DFT results

| Formula | Symmetry | Case | experiment | Functional | Remark | E_form [eV/atom] |
|---|---|---|---|---|---|---|
| HfTa2Nb2C5 (hafnium tantalum niobium carbide) | No. 1 | P1 site ordering | - | r2SCAN+SOC | doubtful: it includes the strain energy of another functional's geometry | -0.8 |
| Li2AuBi | F-43m | - | - | PBE+D3(BJ) | doubtful: it includes the strain energy of another functional's geometry | -0.4 |
| WHf5Cr2N8 (tungsten hafnium chromium nitride) | No. 8 | - | - | MACE-MPA-0 (machine-learned potential) | not the ground state; doubtful | -1.0 |
| Hf2IrNi | P4/mmm | - | - | LDA | doubtful: it includes the strain energy of another functional's geometry | -0.6 |
| stishovite (SiO2) | P42/mnm | - | formation enthalpy = -874.4 kJ/mol (stishovite, 298 K) | revPBE | - | -2.4 |
| Sb2AlP2As | No. 119 | - | - | MACE-MPA-0 (machine-learned potential) | - | 0.0 |
| Mo2W2S7Te | No. 156 | - | - | rev-vdW-DF2 | doubtful: it includes the strain energy of another functional's geometry | -0.9 |
| PbSi5Ge5C | No. 8 | - | - | revPBE | - | 0.2 |
| B3 titanium monocarbide | - | - | TiC (NaCl type, Fm-3m): formation enthalpy = -185 kJ/mol (298 K) | r2SCAN | - | -0.4 |
| AlB4N5 | R3m | - | - | PBEsol | - | -1.2 |
| Ga4AlSb5 (gallium aluminum antimonide) | No. 119 | - | - | PBEsol | doubtful: it includes the strain energy of another functional's geometry | -0.1 |
| InGaSb2 | Cm | - | - | LDA | - | -0.1 |
| CuBr2 | P4/mmm | - | CuBr2 (monoclinic, C2/m): formation enthalpy = -141.8 kJ/mol | PBE+D3(BJ) | - | -0.2 |
| HfSi5N8 | No. 6 | - | - | PBE | doubtful | -1.1 |
| RuPtNi2Si4 | Pm | - | - | WC | doubtful: it includes the strain energy of another functional's geometry | -0.6 |
| LiSbS2 | No. 123 | - | - | PBE | - | -0.6 |
| Ga3N2P | No. 44 | - | - | PBE | - | -0.3 |
| rhenium ditelluride | No. 164 | - | - | MACE-MPA-0 (machine-learned potential) | doubtful: it includes the strain energy of another functional's geometry | 0.3 |
| KLiTa2O6 (potassium lithium tantalum oxide) | No. 146 | - | - | PBE | doubtful: it includes the strain energy of another functional's geometry | -2.7 |
| Mo-Ru-Al compound Mo5RuAl2 | No. 115 | - | - | SevenNet-0 (machine-learned potential) | - | -0.3 |
| Au3Cu | Pm-3m | - | Au3Cu (phase not stated): formation enthalpy = -16.1 kJ/mol (298 K) | PBEsol | - | 0.0 |
| Pt-In-Bi compound Pt6InBi | No. 123 | - | - | TPSS | doubtful: it includes the strain energy of another functional's geometry | -0.2 |
| WTaSe2Te2 | P3m1 | - | - | PBE | doubtful: it includes the strain energy of another functional's geometry | -0.4 |
| Au2Na4CTe | No. 38 | - | - | revTPSS | doubtful: it includes the strain energy of another functional's geometry | 0.0 |